formula	system	functional	σ̄_lat at peak normal stress, tension positive [GPa]	shear traction on the boundary plane at the peak normal stress [GPa]
Σ3 (112)[1-10] symmetric tilt grain boundary of face-centred cubic iridium	pulled along its normal at 0 K with the lateral lattice held, 32-site bicrystal 2.7 Å across at its narrowest with boundaries 13 Å apart, 450 eV cutoff	DFT-r2SCAN	20.0	0.0